DFT results

| formula | symmetry | system | method | remark | result |
|---|---|---|---|---|---|
| α-TeO2 | P41212 | Mn on Te's site, with the pure elements as reservoirs | hybrid DFT (HSE06) | a hybrid suits this metal reservoir poorly; not checked against measurements | ΔHf (EF = E_VBM + Eg/2) -2.22 eV; ground-state defect charge for EF − EV = Eg/2 -2 e; defect formation energy of the +3 charge state for EF at the valence band edge -1.27 eV; defect formation energy of the +2 charge state for EF at the valence band edge -1.25 eV; defect formation energy of the 0 charge state for EF at the valence band edge -0.97 eV; defect formation energy of the -1 charge state for EF at the valence band edge 0.00 eV |
| amorphous Ga-Zn-O with Ga:Zn = 5:1 | - | O atom (neighbours Ga at 1.84 Å (which has 4 O), Ga at 1.91 Å (5 O), Ga at 1.98 Å (5 O)), pristine, quenched model 5, 1 eV broadening, energies calibrated against the measured ZnO peak | r2SCAN with a full core hole | such values missed their lab check; a learned potential made the glass | photon energy at which the O K-edge absorption cross section first reaches 0.25 Mb 532.80 eV; O K-edge XAS centroid (528–548 eV) 539.00 eV; X-ray absorption peak energy Ep (O K edge, 1st of 3 peaks) 534.5 eV; O K-edge absorption peak energy (2nd of 3 peaks) 539.0 eV; O K-edge XAS peak energy E_peak (3rd of 3) 545.1 eV |
| *AlH(CH2CHCH2) → *Al(CH2CHCH2) + *H on Ni2Al3(10-11) (Al-terminated) | - | - | optB88-vdW//rev-vdW-DF2 | the same calculation in rev-vdW-DF2 missed its lab check | ETS − EIS, with the adsorbed reactant as initial state 0.38 eV |
| monoclinic ZrO2 | P21/c | Pt on Zr's site, charge -3, spin 1/2, about C1 symmetry, nucleus: Pt with 4 O at 2.02 to 2.33 Å and 1 Zr at 2.79 Å, part of the defect and with the most spin | hybrid DFT (HSE06) | transition-metal guests' couplings missed their lab check; this charge is never the stable one; the orbital term is left out, and may be large | b(¹⁹⁵Pt) (A∥ = a_iso + 2b) -227 MHz |
| ZrO2 (polar orthorhombic Pca2₁) doped with Ho on 12.5% of the cation sublattice and charge-balanced by vacancies on 3.12% of O sites | - | fully relaxed (zero stress), one Zr28Ho4O62 SQS realization, single ferroelectric domain, Voigt axes 1 ∥ long lattice vector and 3 ∥ P counted from fluorite | DFT (r2SCAN) | not checked against measurements; a more distorted form of the stress-free polar phase is lower | piezoelectric stress constant e33 -0.88 C m⁻²; piezoelectric stress constant e31 -0.66 C m⁻²; piezoelectric stress constant e32 -1.23 C m⁻²; piezoelectric stress constant e15 -0.02 C m⁻²; piezoelectric stress constant e24 0.77 C m⁻² |
| fluorinated α-Al2O3(0001), with 10.2 F per nm² | - | ligand transfer F* + AlH(CH3)2 → H* + AlF(CH3)2, which hands H to a top Al atom (originally bonded to 2 O and 2 F), 1.37 nm² cell | transition-state theory on r2SCAN+rVV10 | this method missed its lab check on barriers; a higher saddle may lie on the way; a lower path may exist; the products lie above the transition state; the saddle may be that of another motion; the starting site has a lower form | log10 k (k in s⁻¹) at 150 °C, starting from the adsorbed state 9.5; log10 k (k in s⁻¹) at 250 °C, starting from the adsorbed state 10.0; log10 k (k in s⁻¹) at 350 °C, starting from the adsorbed state 10.3 |
| aqueous Si–H hydrolysis on silicon with NH3 as promoter (cluster model: Si(SiH3)2(OH)-H) | - | explicit solvation by 3 further H2O, 1 mol dm⁻³ etchant, by an associative mechanism | PBE0-D3(BJ)/SMD//B3LYP-D4 | this method missed its lab check; no saddle was found, so a constrained structure stands in for it | free energy of the second transition state (Si–H bond breaking) relative to the isolated reactants at 25 °C 67.1 kJ/mol |
| amorphous In-Ga-Zn oxide (In:Ga:Zn = 5:1:6) | - | O atom (bonded to 2 In and 2 Zn; to 1 In and 3 Zn without the defect; 2.60 Å from the defect) at interstitial H (charge -1; as H on metal; nearest metals Zn at 1.7 Å, Zn at 1.9 Å, In at 2.3 Å, Zn at 2.5 Å and Zn at 3.1 Å) | HSE06 on r2SCAN geometries | such values missed their lab check; a learned potential made the glass; usually not the lowest form at this charge; includes a lasting rearrangement of the glass; the sign means little, as η is near 1 | ¹⁷O quadrupole coupling constant (C_Q) 2.21 MHz |
| amorphous multicomponent oxide with In, Ga and Zn cations in a mole ratio of 1:1:2 | - | O atom (neighbours Zn at 1.83 Å (which has 3 O), Ga at 1.86 Å (4 O), Ga at 1.91 Å (4 O); 3.4 Å from the defect) at an O vacancy (charge +2; the missing O was bonded to 2 In and 2 Zn; nearest metals Zn at 1.8 Å, In at 2.3 Å, In at 2.3 Å, Zn at 2.8 Å and Ga at 3.3 Å), broadened by 1 eV, energy scale aligned to the experimental peak of ZnO | r2SCAN with half a core hole | such values missed their lab check; a learned potential made the glass | photon energy at which the O K-edge absorption cross section first reaches 0.25 Mb 532.28 eV; O K-edge XAS centroid (528–548 eV) 539.37 eV; X-ray absorption peak energy Ep (O K edge, 1st of 2 peaks) 537.0 eV; O K-edge absorption peak energy (2nd of 2 peaks) 538.9 eV |
| hexagonal La2O3 | P-3m1 | vanadium (V, which isn't a vacancy) on La's site, net spin 1 μB at charge +3 and 0 μB at charge +2 | DFT (r2SCAN) | one charge would lose its carrier to a band; from an extrapolated curve; such values missed their lab check | lattice relaxation energy in charge state +3, starting from the relaxed structure of charge state +2 0.72 eV; Huang–Rhys S of the final charge state +3 after a vertical transition at the geometry of charge state +2 29 |
| iridium silicide IrSi | Pnma | antimony substitutional on iridium, chemical potentials bounded by the elemental phases or spontaneous vacancy formation, competing compounds not considered | DFT (r2SCAN) | not checked against measurements | heat of solution of bulk antimony at the Ir-rich limit 3.16 eV; heat of solution of bulk antimony at the Si-rich limit 1.70 eV |
| gallium phosphide GaP | - | copper substitutional on gallium, charge -1, spin 1/2, about C1 symmetry, nucleus: Ga with 4 P at 2.36 to 2.38 Å, 3.75 Å from the atom with the most spin, mean of 2 alike | PBEsol on HSE06 geometries | - | spin density integrated over the atom's Voronoi cell 0.017 electrons |
| product complex of the gas-phase reaction Hf(CH3)2Cp2 + SiH(NH2)3 → HfH(CH3)2Cp + Si(NH2)3(cyclo[CHCHCHCHCH]) | - | singlet; second reactant: a molecular model of a hydride on nitride; surface modeled: silicon nitride | ωB97X-D3(BJ) | - | Mayer BO (Hf-N, longer additional reactant–reactant bond) 0.33; net charge of the first reactant fragment from Hirshfeld population analysis -0.22 e |
| ordered Mg0.5Zn0.5Se | P-4m2 | molybdenum substitutional on magnesium, alloy with ordered site occupancies | hybrid DFT (HSE06) | - | zero-phonon line for hole capture in charge state 0 1.77 eV; lattice relaxation energy for hole capture by the 0 charge state 0.41 eV; mean phonon energy ħω for hole capture at q = 0 24 meV; lower limit on the Huang–Rhys factor for hole capture by a center of charge 0 17.0; classical energy barrier for hole capture by multiphonon emission at charge 0 1.15 eV; emission peak energy for radiative hole capture in charge state 0 1.37 eV |
| amorphous InGaZnO4 slab bearing 6.9 OH per square nanometer of surface | - | band of the Ga-O stretch of OH bonded to Ga (2 modes per cell) at the reacting site after the step O-GaMe2* + H2O → O-GaMe(OH)* + CH4 (earlier: GaMe3 binds at O-H and loses Me as CH4), 1.2 nm² surface cell | r2SCAN+rVV10 | not checked against measurements; one small patch, and a learned potential made the glass; the product may have lower forms | infrared intensity I⊥ (per cell, field perpendicular to the surface plane) 14 km/mol |
| pristine GaN (10-10) facet | - | C atom (bonded to O and 2 C, and to N of the surface) of intact adsorbed acetylacetone (enol), areal coverage of 1.01 per square nanometer | r2SCAN on r2SCAN+rVV10 geometries | at best metastable, as a reacted form is lower | ground-state q_Bader(C) 0.88 e; C Bader charge (core-hole state, incl. hole charge) -0.18 e; screening electrons gained by the adsorbate with the core hole (Bader count, which overstates charge transfer) 0.61 |
| intermediate minimum on the potential energy surface for the gas-phase ligand exchange RuHF4 + BH3 → RuH2F3 + BH2F | - | quartet, with both the old and the new bonds | ωB97X-D3(BJ) | - | B–F distance (bond formed in the reaction) 1.50 Å; B–F Mayer BO (bond made in the reaction) 0.66 |
| amorphous Ga-Zn-O with Ga:Zn = 2:1 | - | O atom (neighbours Ga at 1.81 Å (which has 4 O), Ga at 1.86 Å (4 O), Zn at 1.91 Å (4 O)), pristine, quenched model 7, 1 eV broadening, energies calibrated against the measured ZnO peak | r2SCAN with half a core hole | not checked against measurements; a learned potential made the glass | O K-edge XAS peak cross-section (1st of 2 peaks) 1.74 Mb; maximum cross-section σ_max of O K-edge absorption peak 2 of 2 0.42 Mb |
| monoclinic HfO2 | P2_1/c | pair made of a copper interstitial and a magnesium substitutional on hafnium, charge -1, atom: O with 2 Hf at 2.02 to 2.11 Å, 1 Mg at 2.10 Å and 1 Cu at 2.16 Å, 2.1 Å from the defect | PBEsol ΔSCF on r2SCAN geometries | such values missed their lab check | O 1s core-level shift relative to the same site in the perfect crystal -0.45 eV; O 1s XPS chemical shift vs. the mean of all oxygen sites in the defect-free crystal -0.69 eV |
| β-Si3N4(0001) covered with NH2 (6.0 nm⁻²) and NH (6.0 nm⁻²) | - | band of the antisymmetric N-H stretch of NH2 bonded to Si (one mode per cell) at the reacting site after the step N-HfCl(NH2)2* + NH3 → N-Hf(NH2)3* + HCl (earlier: HfCl4 binds at N-H and loses Cl as HCl, then NH3 replaces the grafted group's Cl with NH2, releasing HCl (twice)), 1.5 nm² surface cell | DFT (PBEsol) | the product may have lower forms | average interatomic distance in the bonds that stretch 1.023 Å |
| the reaction Co(acac)3* → Co(acac)2* + acac* on Co/Si-terminated CoSi(100) precovered with 14.1 Si per nm² | - | 1.56 nm² cell, acac: acetylacetonate | rev-vdW-DF2 | - | breaking Co-O bond distance at the TS 2.23 Å; absolute value of the transition-state imaginary frequency, frozen slab 85 1/cm; total net Bader charge of the adsorbed species in the TS geometry -1.33 e; zero-point energy correction to the forward activation energy -0.08 eV |
| 4H-SiC | P6_3mc | pair made of a magnesium substitutional on silicon and a boron substitutional on silicon, on two quasi-cubic Si lattice sites, total spin moment 2 μB in the +1 charge state and 3 μB in the 0 charge state | DFT (r2SCAN) | the spin is unsure; a lower electronic state was found; one charge would lose its carrier to a band; such values missed their lab check | ħΩ (charge +1, +1/0 configuration coordinate) 37 meV; lattice relaxation energy in charge state 0, starting from the relaxed structure of charge state +1 0.44 eV; Huang–Rhys S of the final charge state 0 after a vertical transition at the geometry of charge state +1 6.9; ħΩ (charge 0, +1/0 configuration coordinate) 58 meV; full width at half maximum of the emission band at 0 K for electron capture at charge +1 0.39 eV |
| CH3OH adsorbed on Ru(0001) already carrying 11.8 F adatoms per square nanometre | - | supercell area of 1.02 nm² | r2SCAN+rVV10//rev-vdW-DF2 | the same calculation in rev-vdW-DF2 missed its lab check on clean surfaces | adsorption energy ΔE_ads (exothermic negative) -1.51 eV; adsorption energy penalty vs. the clean surface (positive = weaker binding) -0.59 eV |
| amorphous-phase TiO2 | - | reaction Ti-O + H2S → Ti-SH + H-O of one molecule with one Ti-O bond, at the bond site of the lowest-energy saddle point identified | r2SCAN+rVV10 | barely checked against measurements; a learned potential made the glass; probably about 0.2 eV too low, to judge by coupled cluster on molecules; the search is unsure in glasses with a metal; the molecule may have easier ways to react; the attacked bond doesn't fully break; includes the molecule's move from another atom, where it may react more easily | barrier to reaction from the molecule's energetically most favourable state beside the bond 0.41 eV |
| interstitial O near the interface of amorphous HfO2 on amorphous In3GaZn2O8 | - | 5.8 Å into the amorphous In3GaZn2O8 from interface 2, bonded to 1 O at charge +2, bonded to 1 Ga + 2 In + 1 Zn at charge -2, Fermi level at the VBM of amorphous In3GaZn2O8, against O2 molecules | hybrid DFT (HSE06) | one site in one model; the defect moves or rebonds away from this site; not converged with the cell's size; its depth differs with its charge; not checked against measurements | ΔEf, charge state +1 0.51 eV |
| N on O's site near the interface of SiO2 on the polar faces of Al0.25Ga0.75N | - | 2.1 Å into the amorphous SiO2 from interface 2, the N face, (000-1), of Al0.25Ga0.75N against SiO2, at a site bonded to 1 Ga + 1 Si | HISS | one site in one model; the same calculation in HSE06 missed its lab check | effective correlation energy U_eff at charge state +1 0.64 eV; effective correlation energy U_eff at charge state 0 0.70 eV |
| H3PO4-mediated In–N bond scission in the InN model cluster In(OH)2(H2O)-NHIn(OH)2(H2O) in water | - | with 3 extra explicit water molecules and 1 M etchant, route where the new group first attaches to the metal | r2SCAN-D4/SMD//B3LYP-D4 | this method missed its lab check; includes the metal's uptake of water; the metal may hold too few waters; forms with a further bridge, which can be much lower, were left out | free energy of the In–O bond-forming transition state TS1 relative to the isolated reactants at 25 °C -84.8 kJ/mol; free energy at 25 °C of the intermediate with the bond unbroken and a new non-aqua ligand on the metal centre, relative to the isolated reactants -123.3 kJ/mol; Gibbs free energy of TS2 (In–N bond cleavage with H transfer) relative to the separated reactants at 25 °C -49.5 kJ/mol; ΔGPC relative to isolated reactants (T = 25 °C) -139.9 kJ/mol |
| Pd2Al3 intermetallic | P-3m1 | Ni2Al3-type (D5₁₃), [2-1-10] uniaxial-stress tension | RPBE | past the first instability in r2SCAN | true axial stress σt under 15% tensile strain 16.3 GPa; true axial stress σt under 17.5% tensile strain 17.0 GPa; true axial stress σt under 20% tensile strain 17.3 GPa; true axial stress σt under 22.5% tensile strain 17.2 GPa; true axial stress σt under 25% tensile strain 17.0 GPa |
| near-interface Ga_As in the pseudomorphic In0.5Ga0.5As/InP(001) heterostructure | - | 9.6 Å into the In0.5Ga0.5As from interface 2, at a site bonded to 2 Ga + 2 In, Fermi level at the VBM of In0.5Ga0.5As, against α-Ga and grey As | HISS | one site in one model; a hybrid's energy for a metal is a doubtful reference; not checked against measurements | ΔEf, charge state 0 2.42 eV; ΔEf, charge state -1 2.97 eV; ΔEf, charge state -2 3.90 eV |
| amorphous multicomponent oxide with In, Ga and Zn cations in a mole ratio of 1:3:6 | - | Zn atom (bonded to 4 O at 1.94 to 1.95 Å), pristine, quenched model 6 | HSE06 on r2SCAN geometries | such values missed their lab check; a learned potential made the glass | ⁶⁷Zn quadrupole coupling constant (C_Q) 14.8 MHz |
| Mo((CH3)3CN)2(N(CH3)2)2 adsorbed on Mo(321) precovered with 7.8 O per nm² | - | supercell area of 1.67 nm² | optB88-vdW//rev-vdW-DF2 | the same calculation in rev-vdW-DF2 missed its lab check on clean surfaces; the layer rearranges into a higher form than its reference, and a lower one may exist; it may split as it lands; an adsorbed state may be short-lived | adsorption energy penalty vs. the clean surface (positive = weaker binding) 1.71 eV |
| hydroxylated α-cristobalite SiO2(101) (single silanols, 4.9 OH/nm²) | - | reaction O-H* + Si3H8 → O-SiH2(SiH3)* + SiH4 (first ligand exchange), cell area 1.63 nm² | r2SCAN+rVV10 | this method missed its lab check on barriers | E(TS) − E(adsorbed reactants) 1.80 eV; energy of the activated complex with the isolated reactants taken as zero 1.31 eV; E(TS) − E(adsorbed products) 2.48 eV; overall barrier for reaction and desorption, taken as the largest uphill energy difference from any earlier to any later state 1.80 eV |